With ωB97X-D3(BJ), we obtain for gaseous SnH2(OH)2⁻ (doublet, anion of: dihydridodihydroxotin) a shortest center-to-ligand Sn-H distance of 1.758 Å, a max. central atom-ligand distance d(Sn-H) of 1.829 Å, a shortest center-to-ligand Sn-O distance of 2.028 Å, a max. central atom-ligand distance d(Sn-O) of 2.133 Å, a ∠H–Sn–H of 100 degrees and a θ_min(H–Sn–O) of 91 degrees.